* PdCoFe [Imm2]: DFT (PBEsol) volume 12 Å³/atom